DFT results

* layered hexagonal phase of BeO with a magnesium cation fraction of 41.7%, constrained to stay flat, stress-free, one quasi-random Be28Mg20O48 cell: HSE06 on r2SCAN+rVV10 geometries (remark: not checked against measurements) VBO vs. wurtzite phase, anion-site alignment 0.45 eV, ΔEc relative to wurtzite (anion-aligned) -0.14 eV
* Be-Hf co-doped h-BN-like GaN (4.17% Be, 4.17% Hf of cation sites), constrained to be planar, stress-free, one quasi-random Ga44Be2Hf2N48 cell: HSE06 on r2SCAN+rVV10 geometries (remark: not checked against measurements) VBO vs. wurtzite phase, anion-site alignment 0.54 eV, ΔEc relative to wurtzite (anion-aligned) -0.05 eV
* rock salt AlN with Fe on 16.7% of the cation sites, stress-free, one quasi-random Al40Fe8N48 cell: HSE06 on r2SCAN+rVV10 geometries (remark: not checked against measurements; an electronic state is unsure) VBO vs. wurtzite phase, anion-site alignment 1.08 eV, ΔEc relative to wurtzite (anion-aligned) -0.80 eV
* layered hexagonal (held flat) GaN with Sr on 8.33% of the cation sites and Ge on 8.33% of the cation sites, stress-free, one quasi-random Ga40Sr4Ge4N48 cell: HSE06 on r2SCAN+rVV10 geometries (remark: not checked against measurements) VBO vs. wurtzite phase, anion-site alignment 0.15 eV, ΔEc relative to wurtzite (anion-aligned) -0.13 eV